Computed values

Ga5NP2As2 [#160] by PET-OMAD-S (machine-learned potential) => elastic stiffness coefficient c44 37.10 GPa, Poisson's ratio (Voigt–Reuss–Hill average) 0.286, empirically predicted hardness HV 6.032 GPa, longitudinal wave velocity of the polycrystalline aggregate 5.193 km/s, aggregate shear-wave velocity VS 2.841 km/s, elastic Debye temperature θD 351.8 K
HfVSi [P4/nmm] by SevenNet-0 (machine-learned potential) => Voigt–Reuss–Hill shear modulus 36.28 GPa, polycrystalline Young's modulus (Hill) 101.3 GPa, elastic stiffness coefficient c11 165.6 GPa, elastic stiffness coefficient c12 155.8 GPa, elastic stiffness coefficient c13 146.8 GPa, elastic stiffness coefficient c33 272.1 GPa
Ba6HfZr3O14 [#38] by WC (remark: doubtful: it includes the strain energy of another functional's geometry) => ΔEf -3.4 eV per atom
Ag2Tl [#63] by HSE06 hybrid DFT => elastic Debye temperature θD 149.9 K
Pb5SSe4 [#12] by r2SCAN meta-GGA => volume per atom 29 Å3/atom
Mg4Zn4Se7Te [#156] by PET-OMat-S (machine-learned potential) => elastic stiffness coefficient c44 15.55 GPa, Poisson's ratio (Voigt–Reuss–Hill average) 0.324, longitudinal wave velocity of the polycrystalline aggregate 4.176 km/s, aggregate shear-wave velocity VS 2.130 km/s, elastic Debye temperature θD 239.5 K
RhPb2 [#225] by rSCAN => DOS near EF (about ±0.2 eV) 0.490 states/eV per atom, average Fermi velocity 7.664 10⁵ m/s
TaMo2S4 [#12] by HSE06 hybrid DFT => calculated band-gap energy 0.0 eV
Hf3Ni4Si4 [#71] by r2SCAN meta-GGA => DOS near EF (about ±0.4 eV) 0.346 states/eV per atom
tin ditelluride (SnTe2) [#186], (0001)-plane biaxial strain: -3% by LDA (VWN) => DOS near EF (about ±0.2 eV) 0.499 states/eV per atom
platinum monosulfide (PtS) [#216] by rSCAN => DOS near EF (about ±0.2 eV) 0.869 states/eV per atom, average Fermi velocity 6.204 10⁵ m/s
KGdSSe [#160] by MACE-MPA-0 (machine-learned potential) => ΔEf -1.8 eV per atom
C4H6 [#12], (001)-plane biaxial strain: -0.75% by HISS => conduction-band effective mass 0.65 m_0
K3Cd2F7 [#139], at the lattice parameters of K3Zn2F7 by GW (G₀W₀@HSE06) => calculated band-gap energy 7.2 eV
Na2PdSe2 [#36] by GGA-PBEsol => ΔEf -0.8 eV per atom
C12F8AuN5O3 [#5] by r2SCAN+D3(BJ) (remark: doubtful: it includes the strain energy of another functional's geometry) => ΔEf -0.4 eV per atom